Relaxed structures from a DFT study of N on C's site at the Si core of the Frank partial of vacancy type in SiC (P63mc)

They can include metastable forms and reference structures, such as a clean host or a free molecule. Learned potentials proposed many of the starting structures, and made any amorphous part.

The defect in the dipole's cell (C359NSi360, charge +1), relaxed in r2SCAN:
720
Lattice="15.9459 -19.0004 0.0069 16.0182 19.0004 0.1043 0 0 12.3107" pbc="T T T"
C 15.935 -9.075 0.032
Si 19.474 -8.433 0.049
C 21.253 -8.993 0.053
C 14.196 -6.489 0.051
C 19.484 -6.543 0.072
Si 15.982 -5.93 0.069
Si 21.238 -5.863 0.075
C 16.032 -4.059 0.105
C 21.26 -3.99 0.096
C 10.71 -3.708 0.068
Si 17.794 -3.438 0.111
Si 12.549 -3.336 0.104
Si 21.351 -0.912 0.148
C 8.989 2.864 0.12
Si 21.243 3.995 0.146
C 10.688 5.604 0.117
Si 7.117 5.746 0.067
C 16.01 5.93 0.124
C 21.275 5.851 0.107
Si 12.457 6.374 0.12
Si 17.769 6.573 0.116
C 7.126 7.655 0.065
C 12.468 8.253 0.097
C 17.769 8.464 0.091
Si 10.659 8.68 0.087
Si 15.991 9.078 0.091
C 10.662 10.564 0.066
C 17.875 -1.564 0.15
C 12.693 -1.511 0.188
Si 10.981 -0.87 0.237
Si 16.132 -0.935 0.162
C 16.127 0.93 0.194
Si 14.389 1.55 0.209
Si 19.525 1.554 0.22
C 14.294 3.409 0.164
C 19.49 3.423 0.156
Si 10.734 3.745 0.155
Si 16.03 4.057 0.154
C 11.045 0.918 0.295
C 21.262 0.916 0.294
Si 9.224 1.024 0.399
Si 6.355 0.232 1.222
C 4.491 -0.356 1.344
C 7.999 -3.316 1.406
C 2.627 -2.901 1.443
Si 4.457 -2.305 1.417
Si 0.792 0.325 1.424
N 25.248 0.46 1.375
C 16.78 -16.753 1.468
C 18.616 -14.2 1.519
C 13.225 -14.047 1.5
Si 15.029 -13.491 1.512
Si 20.406 -13.517 1.547
C 15.038 -11.574 1.542
C 9.73 -11.102 1.518
Si 13.284 -10.824 1.536
C 7.945 -8.386 1.501
Si 11.513 -8.147 1.539
C 6.165 -5.673 1.476
Si 7.97 -5.222 1.462
Si 24.226 -1.108 1.548
C 30.888 -0.307 1.537
Si 27.212 0.536 1.492
C 6.348 2.286 1.479
Si 2.665 2.879 1.468
C 20.4 -11.587 1.574
Si 18.607 -10.996 1.562
C 18.599 -9.095 1.581
C 13.265 -8.933 1.555
C 23.925 -8.745 1.601
Si 16.83 -8.457 1.577
Si 22.12 -8.303 1.596
C 16.846 -6.567 1.604
C 22.123 -6.429 1.61
C 11.52 -6.266 1.557
Si 18.61 -5.937 1.614
Si 13.339 -5.832 1.592
Si 23.87 -5.703 1.601
C 18.649 -4.062 1.643
C 13.399 -3.983 1.639
C 23.857 -3.87 1.598
Si 20.396 -3.403 1.642
Si 9.818 -3.011 1.61
Si 25.519 -2.972 1.593
C 29.109 -2.934 1.567
C 27.346 2.498 1.565
Si 29.187 3.02 1.576
Si 8.038 3.307 1.632
Si 23.871 3.804 1.578
C 8.028 5.218 1.619
C 23.932 5.644 1.589
Si 25.753 6.003 1.601
Si 9.776 6.096 1.647
Si 20.413 6.512 1.643
C 9.796 7.981 1.629
Si 7.981 8.374 1.606
C 15.123 8.423 1.635
C 20.418 8.392 1.621
Si 23.994 8.726 1.608
Si 13.329 8.939 1.631
Si 18.654 9.079 1.625
C 13.319 10.841 1.608
C 18.642 10.977 1.606
Si 11.511 11.294 1.602
Si 22.202 11.418 1.602
Si 16.858 11.633 1.604
C 11.496 13.213 1.59
C 16.841 13.556 1.583
Si 13.22 14.082 1.581
Si 18.639 14.174 1.576
Si 14.974 16.752 1.554
Si 15.183 -3.418 1.65
C 15.279 -1.554 1.698
C 20.495 -1.541 1.683
Si 13.55 -0.916 1.725
Si 18.73 -0.937 1.694
Si 16.956 1.563 1.733
C 11.68 3.321 1.706
C 16.896 3.439 1.696
C 22.092 3.356 1.687
Si 13.41 3.989 1.698
Si 18.638 4.059 1.691
C 13.372 5.841 1.664
C 18.641 5.933 1.658
Si 15.125 6.536 1.659
C 9.951 -1.18 1.805
C 13.57 0.926 1.758
C 18.697 0.928 1.752
Si 11.829 1.506 1.809
Si 22.153 1.515 1.854
C 8.765 -0.068 2.047
C 7.282 -0.558 2.61
Si 24.466 1.271 2.843
Si 7.181 -2.508 2.9
Si 3.567 0.306 2.916
C 14.037 -16.694 3.005
Si 15.876 -16.097 3.013
C 15.911 -14.174 3.046
Si 12.38 -13.3 3.045
Si 8.847 -7.847 3.04
C 8.833 -5.949 3.018
Si 5.313 -4.946 3.007
C 5.345 -3.002 2.967
C 1.716 -0.324 2.953
C 28.044 -0.272 3.039
C 3.585 2.238 2.999
Si 5.405 2.909 3.026
Si 17.713 -13.555 3.062
C 17.716 -11.637 3.093
C 12.38 -11.388 3.07
Si 15.941 -10.97 3.087
Si 21.264 -10.884 3.121
Si 10.636 -10.569 3.06
C 15.935 -9.075 3.108
C 21.253 -8.993 3.129
C 10.599 -8.679 3.071
Si 14.178 -8.367 3.101
Si 19.474 -8.434 3.126
Si 24.798 -8.041 3.14
C 14.196 -6.489 3.128
C 19.483 -6.544 3.149
C 24.8 -6.165 3.138
Si 15.982 -5.93 3.146
Si 10.661 -5.571 3.095
Si 26.523 -5.275 3.136
C 10.71 -3.708 3.145
Si 22.995 -3.316 3.138
C 26.496 -3.338 3.13
Si 28.162 -2.344 3.103
C 23.166 -1.407 3.112
Si 29.968 0.358 3.073
C 24.695 3.075 3.086
Si 26.543 3.323 3.12
C 5.382 4.872 3.079
C 26.597 5.239 3.135
Si 7.117 5.746 3.144
Si 23.073 6.332 3.14
C 7.126 7.655 3.142
C 23.077 8.204 3.146
C 10.662 10.564 3.143
C 21.304 10.848 3.143
C 15.975 10.982 3.147
Si 14.175 11.55 3.143
Si 19.538 11.588 3.141
C 14.148 13.493 3.123
C 19.528 13.508 3.119
Si 15.93 14.187 3.118
C 15.902 16.117 3.096
Si 17.728 16.75 3.084
Si 21.237 -5.864 3.153
C 16.032 -4.059 3.183
C 21.259 -3.994 3.171
Si 17.794 -3.438 3.188
Si 12.549 -3.336 3.182
C 17.876 -1.564 3.228
Si 16.133 -0.936 3.239
Si 21.358 -0.912 3.227
C 8.989 2.864 3.198
C 14.295 3.409 3.241
C 19.493 3.423 3.233
Si 10.734 3.745 3.233
Si 21.245 3.993 3.225
Si 16.031 4.057 3.232
C 10.688 5.604 3.194
C 16.011 5.93 3.202
C 21.276 5.851 3.183
Si 12.457 6.374 3.197
Si 17.769 6.573 3.193
C 12.468 8.253 3.175
C 17.769 8.464 3.169
Si 10.659 8.68 3.165
Si 21.321 8.959 3.156
Si 15.991 9.078 3.169
C 12.693 -1.511 3.265
Si 10.981 -0.87 3.315
C 16.127 0.929 3.272
Si 14.389 1.55 3.287
Si 19.542 1.554 3.297
C 11.044 0.918 3.373
C 21.291 0.919 3.37
Si 9.224 1.024 3.477
Si 6.355 0.232 4.3
C 4.491 -0.356 4.422
C 25.264 0.455 4.405
C 16.78 -16.753 4.546
Si 7.97 -5.222 4.539
C 7.998 -3.316 4.484
C 2.627 -2.901 4.521
Si 4.457 -2.305 4.495
Si 0.79 0.325 4.502
Si 2.665 2.879 4.546
C 18.616 -14.2 4.597
C 13.231 -14.039 4.578
Si 15.032 -13.487 4.59
Si 20.406 -13.517 4.625
C 15.04 -11.571 4.62
C 9.73 -11.101 4.596
Si 18.607 -10.996 4.639
Si 13.285 -10.823 4.614
C 13.265 -8.932 4.632
C 7.945 -8.386 4.579
Si 11.513 -8.147 4.616
C 11.52 -6.266 4.634
C 6.165 -5.673 4.554
C 29.11 -2.933 4.645
Si 24.235 -1.113 4.625
C 30.887 -0.307 4.614
Si 27.192 0.535 4.563
C 6.348 2.286 4.557
C 27.365 2.519 4.642
Si 14.973 16.753 4.632
C 20.401 -11.587 4.651
C 18.598 -9.095 4.658
C 23.925 -8.746 4.678
Si 16.83 -8.457 4.654
Si 22.118 -8.306 4.674
C 16.845 -6.567 4.681
C 22.119 -6.435 4.688
Si 18.61 -5.937 4.692
Si 13.339 -5.832 4.669
Si 23.866 -5.712 4.679
C 18.649 -4.063 4.72
C 13.399 -3.983 4.716
C 23.846 -3.887 4.676
Si 15.183 -3.418 4.728
Si 20.397 -3.404 4.72
Si 9.818 -3.011 4.688
Si 25.503 -2.983 4.674
Si 29.19 3.028 4.655
Si 8.038 3.307 4.71
Si 23.873 3.799 4.659
C 8.028 5.218 4.696
C 23.933 5.642 4.663
C 13.372 5.841 4.741
C 18.641 5.932 4.735
Si 25.753 6.004 4.68
Si 9.776 6.096 4.725
Si 15.125 6.536 4.736
Si 20.413 6.511 4.721
C 9.796 7.981 4.706
Si 7.982 8.373 4.683
C 15.123 8.423 4.712
C 20.418 8.392 4.699
Si 23.994 8.726 4.686
Si 13.329 8.939 4.709
Si 18.655 9.079 4.703
C 13.319 10.841 4.686
C 18.642 10.977 4.684
Si 11.511 11.295 4.68
Si 22.202 11.418 4.68
Si 16.858 11.633 4.682
C 11.497 13.213 4.667
C 16.841 13.556 4.661
Si 13.219 14.084 4.659
Si 18.639 14.174 4.654
C 15.279 -1.554 4.776
C 20.496 -1.542 4.759
Si 13.551 -0.916 4.803
Si 18.732 -0.937 4.77
C 13.57 0.926 4.835
C 18.703 0.928 4.826
Si 16.96 1.562 4.808
C 11.68 3.321 4.784
C 16.897 3.438 4.773
C 22.09 3.36 4.767
Si 13.41 3.989 4.775
Si 18.64 4.057 4.769
C 9.951 -1.18 4.883
Si 11.829 1.506 4.887
Si 22.164 1.518 4.958
C 8.765 -0.068 5.124
C 7.281 -0.558 5.688
Si 24.477 1.275 5.903
C 5.345 -3.002 6.045
Si 7.18 -2.508 5.977
C 1.715 -0.324 6.031
Si 3.566 0.307 5.994
C 14.039 -16.692 6.083
Si 15.875 -16.096 6.091
C 15.912 -14.172 6.124
Si 17.713 -13.555 6.139
Si 12.382 -13.296 6.122
C 12.382 -11.385 6.148
Si 10.637 -10.568 6.138
C 10.6 -8.678 6.148
Si 8.847 -7.847 6.118
C 8.833 -5.949 6.096
Si 5.313 -4.946 6.085
C 28.056 -0.27 6.119
C 3.585 2.238 6.077
Si 5.404 2.909 6.104
C 17.716 -11.636 6.171
Si 15.942 -10.969 6.164
Si 21.264 -10.885 6.199
C 15.935 -9.074 6.186
C 21.252 -8.995 6.207
Si 14.178 -8.366 6.178
Si 19.473 -8.435 6.204
Si 24.798 -8.043 6.219
C 14.196 -6.489 6.206
C 19.482 -6.546 6.227
C 24.8 -6.169 6.216
Si 15.982 -5.93 6.224
Si 21.235 -5.867 6.23
Si 10.661 -5.571 6.173
Si 26.523 -5.274 6.214
C 21.254 -3.998 6.25
C 10.71 -3.708 6.223
Si 22.991 -3.319 6.215
C 26.495 -3.341 6.208
Si 28.159 -2.337 6.18
C 23.158 -1.418 6.189
Si 29.961 0.357 6.152
C 24.698 3.09 6.17
Si 26.545 3.328 6.192
C 5.382 4.872 6.157
C 26.601 5.246 6.213
Si 7.117 5.746 6.222
Si 23.073 6.331 6.217
C 7.126 7.655 6.22
C 23.078 8.203 6.223
C 17.769 8.464 6.246
Si 10.659 8.679 6.242
Si 21.321 8.958 6.233
Si 15.991 9.078 6.247
C 10.663 10.563 6.221
C 21.304 10.848 6.221
C 15.975 10.982 6.225
Si 14.175 11.55 6.221
Si 19.538 11.588 6.219
C 14.147 13.494 6.201
C 19.528 13.508 6.197
Si 15.93 14.187 6.196
C 15.902 16.118 6.174
Si 17.728 16.751 6.162
C 16.032 -4.06 6.26
Si 17.795 -3.438 6.265
Si 12.549 -3.336 6.26
C 17.876 -1.565 6.304
C 12.693 -1.511 6.343
Si 16.133 -0.936 6.316
Si 21.359 -0.914 6.306
C 16.129 0.93 6.347
C 8.989 2.864 6.275
C 14.295 3.409 6.319
C 19.493 3.422 6.311
Si 10.734 3.745 6.31
Si 21.245 3.994 6.302
Si 16.031 4.057 6.309
C 10.688 5.604 6.272
C 16.011 5.93 6.279
C 21.276 5.852 6.261
Si 12.457 6.374 6.275
Si 17.769 6.573 6.271
C 12.468 8.253 6.253
Si 10.981 -0.87 6.392
Si 14.39 1.55 6.363
Si 19.539 1.553 6.377
C 11.044 0.918 6.451
C 21.279 0.916 6.457
Si 9.224 1.024 6.554
Si 6.355 0.232 7.378
C 4.49 -0.356 7.5
C 25.257 0.459 7.501
C 16.78 -16.753 7.624
C 6.165 -5.673 7.631
Si 7.97 -5.222 7.617
C 7.999 -3.316 7.561
C 2.626 -2.9 7.599
Si 4.457 -2.304 7.572
Si 0.788 0.325 7.58
Si 27.186 0.533 7.636
C 6.348 2.286 7.634
Si 2.664 2.879 7.624
C 18.616 -14.2 7.675
C 13.232 -14.038 7.655
Si 15.032 -13.487 7.668
Si 20.406 -13.518 7.703
C 15.041 -11.57 7.698
C 20.401 -11.587 7.729
C 9.73 -11.099 7.673
Si 18.607 -10.996 7.717
Si 13.286 -10.822 7.691
C 18.598 -9.096 7.736
C 13.265 -8.931 7.71
Si 16.83 -8.457 7.732
C 7.945 -8.387 7.657
Si 11.514 -8.147 7.694
C 11.52 -6.266 7.712
Si 13.34 -5.832 7.747
Si 25.5 -2.981 7.748
C 29.109 -2.933 7.723
Si 24.231 -1.109 7.695
C 30.888 -0.306 7.694
C 27.364 2.52 7.718
Si 29.188 3.028 7.73
Si 23.876 3.802 7.733
C 23.933 5.645 7.744
C 11.497 13.212 7.745
C 16.841 13.556 7.738
Si 13.218 14.085 7.737
Si 18.639 14.174 7.731
Si 14.972 16.754 7.71
C 23.925 -8.746 7.757
Si 22.118 -8.307 7.751
C 16.845 -6.568 7.76
C 22.118 -6.436 7.766
Si 18.61 -5.938 7.769
Si 23.865 -5.713 7.756
C 18.647 -4.064 7.798
C 13.399 -3.983 7.794
C 23.845 -3.89 7.753
Si 15.183 -3.418 7.805
Si 20.395 -3.406 7.797
Si 9.818 -3.011 7.765
C 20.492 -1.544 7.837
Si 18.731 -0.938 7.848
Si 8.038 3.307 7.788
C 22.092 3.36 7.845
Si 18.639 4.058 7.845
C 8.028 5.218 7.774
C 13.372 5.841 7.819
C 18.641 5.932 7.813
Si 25.754 6.006 7.757
Si 9.776 6.096 7.802
Si 15.125 6.536 7.814
Si 20.413 6.512 7.798
C 9.796 7.981 7.784
Si 7.982 8.373 7.761
C 15.124 8.422 7.79
C 20.418 8.392 7.777
Si 23.994 8.725 7.764
Si 13.329 8.939 7.787
Si 18.655 9.079 7.781
C 13.32 10.84 7.763
C 18.642 10.977 7.762
Si 11.511 11.295 7.757
Si 22.202 11.418 7.757
Si 16.858 11.634 7.759
C 15.28 -1.554 7.853
Si 13.551 -0.916 7.88
C 13.57 0.926 7.912
C 18.697 0.927 7.904
Si 16.957 1.562 7.886
C 11.68 3.321 7.861
C 16.896 3.438 7.851
Si 13.41 3.989 7.852
C 9.951 -1.18 7.96
Si 11.829 1.506 7.964
Si 22.162 1.518 8.035
C 8.765 -0.068 8.202
C 7.281 -0.558 8.766
Si 24.466 1.278 8.983
C 5.345 -3.002 9.122
Si 7.181 -2.508 9.055
C 1.714 -0.324 9.11
Si 3.565 0.306 9.072
C 14.038 -16.692 9.16
Si 15.874 -16.096 9.168
C 15.912 -14.173 9.202
Si 17.713 -13.555 9.217
Si 12.382 -13.296 9.198
C 17.716 -11.636 9.249
C 12.382 -11.385 9.226
Si 15.942 -10.969 9.242
Si 10.637 -10.568 9.216
C 10.6 -8.678 9.226
Si 8.847 -7.848 9.195
C 8.833 -5.949 9.174
Si 5.313 -4.946 9.162
C 28.052 -0.269 9.2
Si 29.959 0.358 9.229
C 3.584 2.238 9.154
Si 5.404 2.909 9.182
C 5.382 4.872 9.235
Si 17.727 16.751 9.24
Si 21.264 -10.885 9.277
C 15.935 -9.074 9.264
C 21.252 -8.995 9.285
Si 14.178 -8.366 9.257
Si 19.473 -8.435 9.282
Si 24.798 -8.042 9.297
C 14.196 -6.489 9.284
C 19.482 -6.546 9.305
C 24.799 -6.167 9.296
Si 15.982 -5.93 9.302
Si 21.235 -5.867 9.307
Si 10.661 -5.571 9.251
Si 26.523 -5.274 9.29
C 16.032 -4.06 9.339
C 21.254 -3.998 9.327
C 10.71 -3.708 9.301
Si 17.794 -3.438 9.343
Si 12.55 -3.336 9.337
Si 22.989 -3.318 9.289
C 26.495 -3.341 9.283
Si 28.158 -2.337 9.256
C 23.156 -1.418 9.266
C 24.698 3.091 9.252
Si 26.544 3.328 9.265
C 26.601 5.246 9.291
C 10.688 5.604 9.35
Si 7.117 5.746 9.3
C 21.276 5.852 9.34
Si 23.074 6.329 9.296
Si 17.769 6.573 9.348
C 7.126 7.655 9.298
C 23.078 8.202 9.302
C 12.468 8.253 9.33
C 17.769 8.464 9.324
Si 10.659 8.679 9.32
Si 21.321 8.958 9.312
Si 15.991 9.078 9.324
C 10.662 10.563 9.299
C 21.304 10.847 9.299
C 15.974 10.982 9.302
Si 14.175 11.55 9.298
Si 19.538 11.588 9.297
C 14.147 13.494 9.279
C 19.528 13.508 9.275
Si 15.929 14.187 9.274
C 15.901 16.118 9.252
C 17.875 -1.565 9.383
C 12.693 -1.511 9.421
Si 16.133 -0.936 9.394
Si 21.356 -0.916 9.381
C 16.126 0.93 9.425
Si 14.389 1.55 9.441
C 8.989 2.864 9.353
C 14.294 3.409 9.396
C 19.491 3.422 9.389
Si 10.734 3.745 9.388
Si 21.244 3.995 9.376
Si 16.031 4.057 9.386
C 16.011 5.93 9.357
Si 12.457 6.374 9.353
Si 10.981 -0.87 9.47
C 11.045 0.918 9.528
C 21.271 0.914 9.531
Si 19.531 1.553 9.452
Si 9.224 1.024 9.632
Si 6.355 0.232 10.455
C 7.999 -3.316 10.639
Si 4.457 -2.305 10.65
C 4.491 -0.356 10.577
C 25.255 0.458 10.606
C 16.779 -16.753 10.702
C 13.231 -14.039 10.733
Si 15.031 -13.488 10.745
C 7.945 -8.387 10.734
C 6.165 -5.673 10.709
Si 7.97 -5.222 10.695
C 2.626 -2.901 10.677
Si 0.788 0.325 10.659
Si 27.184 0.537 10.712
C 6.348 2.286 10.712
Si 2.664 2.879 10.702
C 18.616 -14.2 10.753
Si 20.406 -13.518 10.781
C 15.04 -11.571 10.775
C 20.401 -11.587 10.807
C 9.73 -11.102 10.751
Si 18.607 -10.996 10.795
Si 13.285 -10.823 10.769
C 18.598 -9.095 10.815
C 13.265 -8.932 10.788
C 23.924 -8.746 10.834
Si 16.83 -8.457 10.811
Si 22.118 -8.305 10.829
Si 11.514 -8.147 10.772
C 16.845 -6.568 10.838
C 22.119 -6.434 10.844
C 11.52 -6.266 10.79
Si 18.61 -5.937 10.847
Si 13.34 -5.832 10.825
Si 23.865 -5.71 10.834
C 23.844 -3.883 10.833
Si 9.818 -3.011 10.843
Si 25.503 -2.983 10.823
C 29.108 -2.932 10.8
Si 24.234 -1.113 10.765
C 30.882 -0.307 10.773
C 27.363 2.519 10.795
Si 29.188 3.028 10.806
Si 23.874 3.796 10.81
C 23.934 5.639 10.827
Si 25.754 6.003 10.834
Si 7.981 8.373 10.839
Si 23.994 8.725 10.842
C 13.319 10.841 10.841
C 18.642 10.977 10.839
Si 11.511 11.295 10.835
Si 22.202 11.418 10.835
Si 16.858 11.633 10.837
C 11.496 13.213 10.823
C 16.841 13.556 10.816
Si 13.219 14.084 10.814
Si 18.639 14.174 10.809
Si 14.971 16.753 10.788
C 18.649 -4.063 10.876
C 13.399 -3.983 10.872
Si 15.183 -3.418 10.883
Si 20.396 -3.405 10.874
C 15.279 -1.554 10.931
C 20.494 -1.544 10.915
Si 18.729 -0.937 10.926
Si 8.038 3.307 10.866
C 11.68 3.321 10.939
C 16.895 3.439 10.929
C 22.089 3.36 10.922
Si 13.41 3.989 10.93
Si 18.637 4.058 10.923
C 8.028 5.218 10.852
C 13.372 5.841 10.896
C 18.641 5.933 10.891
Si 9.776 6.096 10.88
Si 15.125 6.536 10.892
Si 20.413 6.511 10.876
C 9.796 7.981 10.862
C 15.123 8.423 10.868
C 20.418 8.392 10.855
Si 13.329 8.939 10.864
Si 18.655 9.079 10.858
C 9.951 -1.18 11.038
Si 13.551 -0.916 10.958
C 13.57 0.926 10.99
C 18.693 0.927 10.982
Si 11.829 1.506 11.042
Si 16.954 1.563 10.964
Si 22.135 1.521 11.104
C 8.765 -0.068 11.28
C 7.282 -0.558 11.843
Si 24.427 1.281 12.038
Si 7.181 -2.508 12.133
Si 3.567 0.306 12.149
C 14.035 -16.693 12.238
Si 15.875 -16.097 12.246
Si 5.313 -4.946 12.24
C 5.345 -3.002 12.2
C 1.715 -0.324 12.186
C 3.585 2.238 12.232
C 15.91 -14.174 12.28
Si 17.712 -13.555 12.295
Si 12.38 -13.3 12.276
C 17.715 -11.637 12.326
C 12.381 -11.388 12.303
Si 15.941 -10.97 12.32
Si 10.636 -10.569 12.293
C 10.599 -8.679 12.304
Si 14.178 -8.367 12.334
Si 8.847 -7.847 12.273
C 8.833 -5.949 12.251
Si 10.661 -5.571 12.328
Si 28.158 -2.345 12.334
C 23.169 -1.388 12.347
C 28.024 -0.271 12.282
Si 29.963 0.36 12.311
Si 5.404 2.909 12.259
C 24.698 3.069 12.343
Si 26.543 3.32 12.34
C 5.382 4.872 12.313
C 15.901 16.117 12.329
Si 17.728 16.75 12.317
Si 21.264 -10.884 12.355
Si 24.798 -8.041 12.374
C 24.8 -6.165 12.372
Si 26.523 -5.276 12.367
Si 22.996 -3.31 12.37
C 26.495 -3.339 12.36
C 26.597 5.237 12.369
Si 23.072 6.331 12.373
C 23.077 8.203 12.379
Si 21.321 8.959 12.389
C 21.304 10.848 12.376
C 15.975 10.982 12.38
Si 14.175 11.55 12.376
Si 19.538 11.588 12.374
C 14.148 13.493 12.356
C 19.528 13.508 12.352
Si 15.93 14.187 12.351
